Simulation summary

With r2SCAN with spin–orbit coupling, we obtain for ZnTe in P-3m1 a spin-orbit-induced spin splitting in the valence band of 0.00 meV, a spin-splitting parameter α of the valence band of 0.00 eV Å, a spin-orbit-induced spin splitting in the conduction band of 0.00 meV and a CB spin-splitting coefficient α of 0.00 eV Å.

With r2SCAN with spin–orbit coupling, we obtain for NpTl3Cs2O6 in C2/m, monoclinic a spin-orbit-induced spin splitting in the valence band of 0.00 meV, a spin-splitting parameter α of the valence band of 0.00 eV Å, a spin-orbit-induced spin splitting in the conduction band of 0.00 meV and a CB spin-splitting coefficient α of 0.00 eV Å.

Calculations on SrHfSi2O7 in P21/c with r2SCAN with spin–orbit coupling yield a spin-orbit-induced spin splitting in the valence band of 0.00 meV, a spin-splitting parameter α of the valence band of 0.00 eV Å, a spin-orbit-induced spin splitting in the conduction band of 0.00 meV and a CB spin-splitting coefficient α of 0.00 eV Å.

Calculations on CuLaBaSe3 in Pnma, orthorhombic with r2SCAN with spin–orbit coupling yield a spin-orbit-induced spin splitting in the valence band of 0.00 meV, a spin-splitting parameter α of the valence band of 0.00 eV Å, a spin-orbit-induced spin splitting in the conduction band of 0.00 meV and a CB spin-splitting coefficient α of 0.00 eV Å.

Calculations on C5H5N3OS in P21/c with r2SCAN with spin–orbit coupling yield a spin-orbit-induced spin splitting in the valence band of 0.00 meV, a spin-splitting parameter α of the valence band of 0.00 eV Å, a spin-orbit-induced spin splitting in the conduction band of 0.00 meV and a CB spin-splitting coefficient α of 0.00 eV Å.

Calculations on HfK2Cl2F4 in C2/m, monoclinic with r2SCAN with spin–orbit coupling yield a spin-orbit-induced spin splitting in the valence band of 0.00 meV, a spin-splitting parameter α of the valence band of 0.00 eV Å, a spin-orbit-induced spin splitting in the conduction band of 0.00 meV and a CB spin-splitting coefficient α of 0.00 eV Å.

Calculations on Ca(BF4)2 in C2/c with r2SCAN with spin–orbit coupling yield a spin-orbit-induced spin splitting in the valence band of 0.00 meV, a spin-splitting parameter α of the valence band of 0.00 eV Å, a spin-orbit-induced spin splitting in the conduction band of 0.00 meV and a CB spin-splitting coefficient α of 0.00 eV Å.

With r2SCAN with spin–orbit coupling, we obtain for Rb2PtTe2 in Immm a spin-orbit-induced spin splitting in the valence band of 0.00 meV, a spin-splitting parameter α of the valence band of 0.00 eV Å, a spin-orbit-induced spin splitting in the conduction band of 0.00 meV and a CB spin-splitting coefficient α of 0.00 eV Å.

Calculations on Bi2CsCl7 in Cmmm, orthorhombic with r2SCAN with spin–orbit coupling yield a spin-orbit-induced spin splitting in the valence band of 0.00 meV, a spin-splitting parameter α of the valence band of 0.00 eV Å, a spin-orbit-induced spin splitting in the conduction band of 0.00 meV and a CB spin-splitting coefficient α of 0.00 eV Å.

Calculations on VZnAgO4 in I-4, tetragonal with r2SCAN with spin–orbit coupling yield a spin-orbit-induced spin splitting in the valence band of 77 meV and a spin-orbit-induced spin splitting in the conduction band of 0.00 meV.

Calculations on HP-Bi2O3 with r2SCAN with spin–orbit coupling yield a spin-orbit-induced spin splitting in the valence band of 1 meV, a spin-orbit-induced spin splitting in the conduction band of 4 meV and a CB spin-splitting coefficient α of 0.21 eV Å.

Calculations on AuHgRbSe2 in P2/c, monoclinic with r2SCAN with spin–orbit coupling yield a spin-orbit-induced spin splitting in the valence band of 0.00 meV, a spin-splitting parameter α of the valence band of 0.00 eV Å, a spin-orbit-induced spin splitting in the conduction band of 0.00 meV and a CB spin-splitting coefficient α of 0.00 eV Å.